Calculated properties

orthorhombic Sc<sub>2</sub>MgNb in Cmmm, no. 65 by r2SCAN -> absorptive part of the interband relative permittivity at 0.5 eV 60, absorptive part of the interband relative permittivity at 0.75 eV 54, absorptive part of the interband relative permittivity at 1 eV 40, absorptive part of the interband relative permittivity at 1.25 eV 26, absorptive part of the interband relative permittivity at 1.5 eV 24, absorptive part of the interband relative permittivity at 2 eV 19
triclinic C<sub>17</sub>H<sub>22</sub>N<sub>2</sub>O<sub>2</sub> in P1, no. 1 by HSE06 -> computed VBM–CBM gap 4.45 eV
monoclinic Li<sub>2</sub>CoAlO<sub>4</sub> in C2/m, no. 12 by r2SCAN+U -> shortest Al–O bond length 1.90 Å, shortest Co–O bond length 1.92 Å, shortest Li–O bond length 2.06 Å
rhombohedral Sr<sub>2</sub>Cu<sub>2</sub>Zn<sub>15</sub> in R-3m, no. 166 by r2SCAN -> computed VBM–CBM gap 0.00 eV
monoclinic C<sub>10</sub>H<sub>12</sub>La<sub>2</sub>O<sub>16</sub> in P2<sub>1</sub>/c, no. 14 by HSE06 -> computed smallest direct band-gap energy E<sub>g</sub>,dir 5.55 eV, computed E<sub>gap</sub> with SO coupling 5.53 eV
trigonal NiAuSi<sub>2</sub> in P-3m1, no. 164 by r2SCAN -> unscreened intraband plasma energy 6.20 eV, unscreened plasma energy (minimum over polarisation directions) 4.26 eV, lowest plasmon frequency 18.45 eV, localized surface plasmon resonance quality factor −ε<sub>1</sub>/ε<sub>2</sub> at 633 nm 0.24, solar-weighted absorptance of an optically thick sample 38 %, T<sub>lum</sub> (film thickness 10 nm) 31 %
SrInGe in Pnma by r2SCAN -> ρλ product along the least favorable axis 77.1 ×10⁻¹⁶ Ω m²
hexagonal Ti<sub>3</sub>MnRh<sub>2</sub>Al<sub>3</sub> in P-62m, no. 189 by r2SCAN -> reflectivity (450 nm) 52 %, reflectivity (550 nm) 58 %, reflectivity (633 nm) 56 %, reflectivity (650 nm) 55 %
monoclinic KUO<sub>3</sub>I in P2<sub>1</sub>/m, no. 11 by r2SCAN -> shortest U–O bond length 1.82 Å, shortest K–O bond length 2.69 Å, shortest U–I bond length 3.28 Å
monoclinic Tl<sub>3</sub>La<sub>2</sub>PmS<sub>6</sub> in C2/m, no. 12 by HSE06 (remark: 4f levels left out) -> computed smallest direct band-gap energy E<sub>g</sub>,dir 2.80 eV
orthorhombic NaAgZnF<sub>4</sub> in Imma, no. 74 by r2SCAN -> silver 4d occupation number per atom 9.9, mean energy of the filled silver 4d states measured from the valence band edge -0.70 eV, zinc 3d occupation number per atom 10, mean energy of the filled zinc 3d states measured from the valence band edge -4.07 eV, fluorine 2p occupation number per atom 5.8, mean energy of the filled fluorine 2p states measured from the valence band edge -3.58 eV
tetragonal Hf<sub>3</sub>NbPd<sub>2</sub> in P4/mmm, no. 123 by r2SCAN -> reflectivity (450 nm) 42 %, reflectivity (550 nm) 57 %, reflectivity (633 nm) 64 %, reflectivity (650 nm) 66 %